Simulation summary

HSE06 run on zinc blende gallium(III) arsenide, substitutional zinc on the gallium site (Zn_Ga) finished: transition level above valence band (0/-1) = 0.03 eV, transition level below conduction band (0/-1) = 1.32 eV; vs experiment: GaAs (F-43m): defect level above the valence band = 0.029 eV (for Zn, acceptor, Ga site); GaAs (zincblende, F-43m): defect level above the valence band = 0.031 eV (for Zn, acceptor)
r2SCAN run on sphalerite (zinc(II) sulfide), complex of substitutional silver on the zinc site and substitutional aluminum on the zinc site (Ag_Zn–Al_Zn) finished: binding energy (positive if they attract) (Ag_Zn(0) + Al_Zn(+1) → Ag_Zn–Al_Zn(+1)) = 0.16 eV, binding energy (positive if they attract) (Ag_Zn(-1) + Al_Zn(+1) → Ag_Zn–Al_Zn(0)) = 0.49 eV
DD-RSH-CAM run on rhombohedral lanthanum oxide fluoride, substitutional vanadium on the lanthanum site (remark: further charges may be stable) finished: transition level above valence band (-1/-2) = 6.25 eV, transition level below conduction band (-1/-2) = 1.29 eV, transition level above valence band (-2/-3) = 6.86 eV, transition level below conduction band (-2/-3) = 0.68 eV
r2SCAN run on rock salt zinc(II) oxide(210) surface, terminated by half a layer of ZnO over ZnO finished: outer atoms move out from slab middle (Zn) = -0.08 Å, outer atoms move out from slab middle (O) = 0.02 Å
HSE06 run on NiAs-type barium monoxide (P6_3/mmc, #194), missing barium atom (v_Ba) finished: transition level above valence band (0/-2) = 0.59 eV, transition level below conduction band (0/-2) = 3.21 eV
r2SCAN run on Sc2SiS(001) surface (Cmcm, #63), terminated by Sc2SiS over Sc2SiS finished: work function = 3.23 eV
r2SCAN run on MgSr3GeN4 (Pnna, #52), neutral missing nitrogen atom (v_N), lattice site 8e, (x, y, z) = (0.02, 0.08, 0.66), at the N-rich chemical potential finished: unrelaxed formation energy = 3.09 eV, change of net moment = 1 μB
r2SCAN+rVV10 run on HgZn3Te4 (Pmn21), (010) surface, ending in Zn2Te2 over Te, from the bulk band edges finished: electron affinity = 4.11 eV
r2SCAN run on NiTi2P5(100) surface (Pnma, #62), terminated by P over P finished: surface energy = 1.43 J/m2
DD-RSH-CAM run on ZrOTe (P4/nmm, #129), interstitial hydrogen (H_i) finished: transition level above valence band (+1/-1) = 0.41 eV, transition level below conduction band (+1/-1) = 0.89 eV
HSE06 run on hexagonal lanthanum(III) oxide (P-3m1, #164), substitutional carbon on the oxygen site (C_O) (remark: the host may rearrange around C_O(+4); the host may rearrange around C_O(+2)) finished: transition level above valence band (+4/+2) = 2.89 eV, transition level below conduction band (+4/+2) = 2.41 eV
r2SCAN run on LaSiP3 (P2_1/c, #14), self-trapped hole polaron (remark: no self-trapped carrier was found) finished: trapping energy = 0.00 eV
HSE06 run on alpha-quartz SiO2 (P3221), C on O's site next to S on O's site (remark: the host may rearrange around C_O–S_O(+2)) finished: transition level above valence band (+2/+1) = 1.77 eV, transition level below conduction band (+2/+1) = 6.01 eV
r2SCAN run on LaSO4Cl(11-2) surface (P2_1/c, #14), terminated by O over O finished: surface energy = 0.39 J/m2
r2SCAN with HSE06 band edges run on Zn3CaO4 (Cm, #8), substitutional chlorine on the oxygen site (Cl_O), 2a (0.31, 0, 0.29) finished: transition level above valence band (+1/0) = 2.98 eV, transition level below conduction band (+1/0) = 0.04 eV
HSE06 run on thortveitite-type scandium pyrosilicate, interstitial hydrogen (H_i) finished: transition level above valence band (+1/-1) = 4.62 eV, transition level below conduction band (+1/-1) = 1.77 eV
HSE06 run on BeZnSi2P4 (I-4), (001) surface, ending in half a plane of P over ZnSi, from the bulk band edges finished: ionization energy = 6.23 eV
r2SCAN with HSE06 band edges run on Sc2YN3 (P-3m1, #164), nitrogen interstitial (N_i), growth conditions giving the lowest defect formation energy (remark: further charges may be stable) finished: formation energy with Fermi level in mid gap = 4.42 eV
r2SCAN run on 4H-carborundum (P6_3mc, #186), complex of substitutional phosphorus on the carbon site and a missing carbon atom (P_C–v_C) finished: transition level above valence band (+3/+2) = 0.45 eV, transition level above valence band (+2/+1) = 0.68 eV, transition level above valence band (+1/-1) = 1.81 eV
r2SCAN with HSE06 band edges run on Al4Sc2Sr6O15 (C2, #5), missing strontium atom (v_Sr), 4c position, (x, y, z) = (0.16, 0.55, 0.97) finished: transition level above valence band (+2/0) = 0.54 eV, transition level below conduction band (+2/0) = 5.24 eV, transition level above valence band (0/-2) = 1.11 eV, transition level below conduction band (0/-2) = 4.67 eV
r2SCAN+U run on sodium iron double molybdate(10-2) surface (C2/c, #15), terminated by O over O, from the bulk band edges finished: electron affinity = 5.20 eV
HSE06 run on AlGaN2 (Pmc2_1, #26), substitutional magnesium on the gallium site (Mg_Ga) (remark: further charges may be stable) finished: transition level above valence band (0/-1) = 0.53 eV, transition level below conduction band (0/-1) = 3.85 eV
r2SCAN with HSE06 band edges run on AlInCu2Se4 (I-4, #82), missing indium atom (v_In), growth conditions giving the lowest defect formation energy (remark: further charges may be stable) finished: formation energy with Fermi level at valence band top (charge 0) = 2.50 eV, formation energy with Fermi level at valence band top (charge -3) = 4.33 eV
PBE0 run on HfZrO4 (Pc), La on Hf's site next to Y on Hf's site, an ordered alloy (remark: the host may rearrange around La_Hf–Y_Hf(+1); the host may rearrange around La_Hf(+1)) finished: binding energy (positive if they attract) (La_Hf(+1) + Y_Hf(0) → La_Hf–Y_Hf(+1)) = 0.84 eV
r2SCAN+U run on FeSeO3F (P2_1/c, #14) finished: net magnetic moment = 0.00 μB/atom
PBE0 run on indium gallium zinc oxide (P2/m, #10), complex of a gallium-on-zinc antisite and substitutional lithium on the zinc site (Ga_Zn–Li_Zn), ordered alloy structure finished: transition level above valence band (+1/0) = 0.62 eV
r2SCAN+rVV10 run on Y6RhTe2 (Pnma), (101) surface, ending in Y over 2 Y finished: tensile surface stress averaged over directions = 1.3 N/m
r2SCAN run on plutonium(IV) oxide(331) surface (Fm-3m, #225), terminated by O over Pu, from the bulk band edges finished: ionization energy = 4.74 eV
r2SCAN run on HoAgSn (P63mc), (0001) surface, ending in Ag over Sn finished: work function = 4.88 eV
r2SCAN run on VBaO3Cl(001) surface (Pnma, #62), terminated by O over BaO2 finished: outer atoms move out from slab middle (O) = -0.03 Å
DD-RSH-CAM run on tetragonal perovskite strontium tin oxide, substitutional antimony on the tin site (Sb_Sn) finished: transition level above valence band (+1/0) = 4.80 eV, transition level below conduction band (+1/0) = 0.01 eV
r2SCAN with HSE06 band edges run on YCuTeS (P21/c), Cu vacancy finished: transition level above valence band (0/-1) = 0.01 eV, transition level below conduction band (0/-1) = 1.12 eV